We ran MACE-MPA-0 (machine-learned potential) on AgCuIn₄ (space group I422) and found that its volume is 21.8 Å³/atom. We ran HSE06 on MgCdZnO₃ (space group Cm) and found that its calculated widest gap near the Fermi level is 2.317 eV and its calculated gap between filled and empty levels is 2.317 eV. We ran LDA on an ultrathin sheet of In₂SeS (space group R3m) (number of layers: 1) (remark: doubtful) and found that its electron affinity is 4.64 eV. When YRh₂Si₂ (space group I4/mmm) is calculated with r2SCAN, the volume is 16.3 Å³/atom. When an ultrathin sheet of BiSbTe₃ (space group R3m) (2-layer) is calculated with PBE+rVV10L, the cleavage energy is 0.33 J/m2. We ran PBE+D3 on CaCdCl₄ (space group C2/m) (remark: doubtful) and found that its hole mass (harmonic mean over directions) is 1.242 m_e. We ran PBE0@PBE on the (110) InAl₂N₃ surface (space group Cmc2₁) (9.8 Å thick film) and found that its calculated band gap is 3.48 eV. When a (100)-oriented slab of CaPd₂As₂ (about 9 Å thick, orientation given in the ordered crystal's axes, with antimony in place of the outermost arsenic) is calculated with r2SCAN, the density of states within about 0.2 eV of the Fermi level is 0.477 states/eV per atom. We ran rev-vdW-DF2 on the (110) zinc-blende SnGe surface (d_slab = 11.0 Å, hydrogen termination) and found that its electron affinity is 4.38 eV. When HgSbTe₂ (space group P6̄m2) is calculated with LDA (remark: doubtful), the density of states within about 0.2 eV of the Fermi level is 0.644 states/eV per atom and the mean Fermi velocity is 4.988 10⁵ m/s. We ran rev-vdW-DF2 on an ultrathin sheet of NbW₂S₄Se₂ (space group Cm) (2-layer) (remark: doubtful) and found that its work function is 5.99 eV. When the (100) surface of Cd4ZnS2Se3 (space group Imm2) (8.3 Å film) is calculated with PBEsol, the ionization energy is 5.84 eV. When Rb2SeBr3Cl3 (space group R-3m) is calculated with PBE+D3(BJ), the volume is 30.5 Å³/atom. We ran PBE on a Mo substitutional on W in WO₃ (space group P4̄2₁m) (substitution level 1/8) and found that its calculated widest gap near the Fermi level is 1.206 eV and its calculated gap between filled and empty levels is 1.206 eV. In experiments on undoped WO3 (phase not stated), the band gap is 2.7 eV (indirect, approximate). When GeSi₂N₄ (space group Pm) is calculated with HSE06@PBE, the calculated widest gap near the Fermi level is 5.010 eV and the calculated gap between filled and empty levels is 5.010 eV. When the (001) TaNSe surface (space group P2₁/c) (11.2 Å thick film) is calculated with r²SCAN+rVV10 (remark: doubtful: it includes the strain energy of another functional's geometry), the surface energy is 1.34 J/m2.